As-doped 3C-SiC (F-43m, 4.5×10²⁰ cm⁻³, 0.926% of C sites substituted), periodic dopants in charge state q = 0, undoped lattice parameters from r2SCAN, w/o SOC
functional: r2SCAN
remark: not checked against measurements
free electrons per dopant: 1

TiN in #225, free-standing 1.83 nm thick (111) film, 15-layer slab, Ti-terminated on both sides
functional: PBEsol on rescaled r2SCAN geometries
largest local magnetic moment on any atom: 0.41 Bohr magnetons
minimum local magnetic moment (negative if antiparallel to the largest): -0.05 Bohr magnetons
sum of local magnetic moments per 15-atom cell: 0.74 Bohr magnetons

single gas-phase pair of neutral Mo and Te atoms, lowest electronic state found, head-on collision, vs. center-of-mass energy
functional: scalar-relativistic ωB97M-V
remark: not checked against measurements
turning-point distance for a collision energy of 1 eV: 2.015 Å
turning-point distance for a collision energy of 3 eV: 1.925 Å
turning-point distance for a collision energy of 10 eV: 1.749 Å
turning-point distance for a collision energy of 30 eV: 1.531 Å
turning-point distance for a collision energy of 100 eV: 1.235 Å
turning-point distance for a collision energy of 300 eV: 0.963 Å

amorphous silicon oxycarbide with 9% C and no H (modelled as Si42C10O64), reaction Si-O + HCl → Si-Cl + H-O of one molecule with one Si-O bond, at one 1.65 Å bond picked for a low transition state, with the attacked Si bonded to 3 O and 1 C, and the leaving O to 2 Si at an angle of 92° to the bond
functional: PBE0-D3(BJ) on r2SCAN+rVV10 geometries
remark: barely checked against measurements; the glass is a bond-switching model; probably about 0.2 eV too low, to judge by coupled cluster on molecules; the highest of 2 saddles
transition-state energy relative to the gas-phase molecule and pristine glass: 0.13 eV
activation barrier ΔE‡ referenced to the molecule's most stable precursor state at the bond: 0.67 eV

Σ33 (225)[1-10] symmetric tilt grain boundary in fcc Au
functional: LAK + Landauer transport
remark: the same calculation in r2SCAN missed its lab check; may include another fault beside the boundary; a lower structure may exist; may depend on the cell's size; the boundary changed form in its last relaxation
specific resistance (resistance × area): 0.124 fΩ m²
R̄: 9.79 %
ballistic Landauer conductance per unit area: 0.7882 ×10¹⁵ S/m²

amorphous Ru50Ta50 with one Ru atom replaced by Cu, averaged over the different sites
functional: r2SCAN
remark: not checked against measurements; a learned potential made the glass; only 2 sites gave a value; sites were chosen for an easy hop of the host's atom
binding energy to a neighboring Ru vacancy (positive = attractive): -0.19 eV
hopping barrier to a neighbouring vacant Ru site: 0.60 eV

CCO* on Pt(111)
functional: optB88-vdW//rev-vdW-DF2
remark: the same calculation in rev-vdW-DF2 missed its lab check
formation energy relative to CH4(g), H2O(g) and H2(g): 2.95 eV

gaseous Ru(MeCp)(dmpd), name: (2,4-dimethylpentadienyl)(methylcyclopentadienyl)ruthenium
functional: r2SCAN-D4//ωB97X-D3(BJ)
remark: not checked against measurements
vertical ionization energy: 6.90 eV
AIE: 6.45 eV